compound, space group, case, functional, remark, highest phonon wavenumber at q = 0 (without LO–TO splitting) [cm⁻¹]
CuPt-ordered GaAlAs2, R3m, at 1 GPa, DFT (PBEsol), without LO-TO splitting, 364
Sc2AlGaSb4, P3m1, -, MACE-MPA-0 (machine-learned potential), without LO-TO splitting, 258